crystal  symmetry  system  theory  result
intermetallic La2Ir3AgGa4  P-4m2  neutral vacancy on the gallium sublattice (site 2 of 3), pure-element reservoirs, 30-atom supercell  r2SCAN meta-GGA  defect formation energy 2.1 eV
intermetallic Ti6NiAg3Al2  I4mm  -  HSE06 hybrid DFT  computed band gap 0.0 eV